First-principles data

Calculations on an O atom (bonded to 1 In and 2 Ga; 3.49 Å from the defect) (the higher in coupling of 2 such) at interstitial H (charge -1; as a hydroxyl; nearest metals Ga at 2.3 Å, Ga at 2.5 Å, Ga at 2.5 Å, Ga at 2.9 Å and In at 3.3 Å) in amorphous mixed oxide of indium, gallium and zinc in the atomic proportions 1:4:1 with LAK on r²SCAN geometries (remark: such values missed their lab check; a learned potential made the glass; metals trap two of the electrons, and in HSE06 such forms are almost never as stable as charge +1; includes a lasting rearrangement of the glass) yield a ¹⁷O quadrupolar coupling constant C_Q of 4.87 MHz.